First-principles data

Calculations on an O atom (bonded to 2 In and 1 Ga; 3.68 Å from the defect) at an O vacancy (charge +2; the missing O was bonded to 3 In and 1 Zn; nearest metals In at 2.4 Å, In at 2.6 Å, Zn at 2.8 Å, In at 3.2 Å and Zn at 3.3 Å) in low-density a-InGaZnO4 (ρ = 5.24 g/cm³) with LAK on r2SCAN geometries (remark: such values missed their lab check; a learned potential made the glass; includes a lasting rearrangement of the glass) yield a quadrupole coupling C_Q of ¹⁷O of 4.66 MHz.